Simulation summary

crystal  symmetry  case  experiment  functional  remark  result
Pd₃Sb₂  Ibam, #72  -  -  HSE06  doubtful: it includes the strain energy of another functional's geometry  energy of formation -0.6 eV per atom
Ir₂RuSi₂  P-3m1, #164  (11-20) face, 11.9 Å thin film  -  HSE06  -  work function 4.9 eV
GaNi₅Se₈  I-4m2, #119  neutral native Ni interstitial, calculated in a cell of 28 atoms  -  PBEsol  -  density of states within about 0.4 eV of the Fermi level 0.645 states/eV per atom
Ta₅W  P4/mmm, #123  (110) face, 6.9 Å thin film  -  PBEsol  -  density of states within about 0.2 eV of the Fermi level 1.103 states/eV per atom
Cu₂S₄SiZn  Pmn2₁, #31  Sn at the Zn position, 1/4 substitution  undoped Cu2S4SiZn (orthorhombic, wurtzite-derived, Pmn21): band gap = 2.94 eV  HSE06  -  calculated widest gap near the Fermi level 2.435 eV; calculated gap between filled and empty levels 2.435 eV
CCrNNb  R3m, #160  -  -  PBEsol  -  density of states within about 0.4 eV of the Fermi level 0.506 states/eV per atom; spin polarisation near the Fermi level 26.76 %; largest spin moment on one atom 1.738 μB
FeB-type HfSi  Pnma  (001) surface, 5.2 Å film  -  r2SCAN  -  calculated band gap 0.0 eV
Fe₄Mo  P-1, #2  -  -  r2SCAN  doubtful  bulk modulus 197 GPa
AgAu₂Sn₄  R-3m, #166  -  -  r²SCAN-L  doubtful: it includes the strain energy of another functional's geometry  energy of formation 0.0 eV per atom
InNi₄Sn₆  I-42m, #121  (100) face, 10.1 Å thin film  -  PBEsol  -  work function 4.4 eV
S₇SeZn₈  P-4m2, #115  Cd at the Zn position (site 2 of 4), Cd doping level: 6.25%  -  PBEsol  -  calculated widest gap near the Fermi level 1.776 eV; calculated gap between filled and empty levels 1.776 eV
AlTi₂Zn  P4/mmm, #123  (110) face, 7.9 Å thin film  -  r2SCAN  -  density of states within about 0.2 eV of the Fermi level 1.125 states/eV per atom
InPd₂Sr  R-3m, #166  -  -  r²SCAN+SOC  -  volume 24 Å³ per atom
Zr3Hf3GeSi2  P-62m  -  -  r2SCAN  -  density 8.896 g/cm³; mean distance to the nearest neighbour 2.770 Å; lattice constant a 7.331 Å; lattice constant c 3.761 Å; mean distance from Hf to its 12 nearest neighbours 3.040 Å
NbTiZn₂  P4/mmm, #123  neutral Nb monovacancy, 32-atom supercell, referenced to the pure elements  -  HSE06  doubtful: it includes the strain energy of another functional's geometry  defect formation energy 2.2 eV
beta-Cu₄Ti  -  (100) face, 8.9 Å thin film  -  PBEsol  -  work function 4.4 eV
F₇Ga₂Rb  Cmmm, #65  -  -  PBEsol  -  mean electron mass 0.44 electron masses
Fr3IrF6  Fm-3m  neutral O interstitial, 30-atom cell  -  r2SCAN  -  largest shift of a host atom 0.776 Å
Ir₃PtSi₄Zr₂  C222, #21  Ti at the Zr position, 1/6 substitution  -  optB88-vdW  doubtful: it includes the strain energy of another functional's geometry  substitution energy 1.2 eV
Sr2Cu4Ga3Sn  P-4m2  neutral Cu vacancy (site 1 of 3), 30-atom cell  -  HSE06  -  density of states within about 0.4 eV of the Fermi level 0.361 states/eV per atom
CuPd₂Zr  I4/mmm, #139  (100) face, 7.9 Å thin film  -  HSE06  -  density of states within about 0.2 eV of the Fermi level 0.714 states/eV per atom
YScZnIn  F-43m  -  -  MS1  doubtful: it includes the strain energy of another functional's geometry  energy of formation -0.5 eV per atom
PdPt  P-6m2, #187  (11-20) face, 12.2 Å thin film  -  PET-OMAD-S (machine-learned potential)  -  surface energy 1.9 J/m²
CrIr  P-6m2, #187  (11-20) face, 12.0 Å thin film  -  PBEsol  -  density of states within about 0.2 eV of the Fermi level 1.032 states/eV per atom